We ran HSE06 on CaCu$_3$S$_3$ (R$\bar{3}$) and found that its calculated E$_g$ is 0.00 eV.

When the (01-12) surface of Sm2FeIr3 (R-3m) is calculated with r2SCAN, the WF is 3.53 eV.